| Formula | Case | Functional | Remark | Energy of the transition state less that on the clean surface, both relative to the gas [eV] |
|---|---|---|---|---|
| the reaction HI* → H* + I* on Ru(0001) precovered with 2.9 CH2CHCH2 per nm² | 1.02 nm² cell | r²SCAN+rVV10//rev-vdW-DF2 | the same calculation in rev-vdW-DF2 missed its lab check on clean surfaces' barriers; the clean surface's value is doubtful | 0.22 |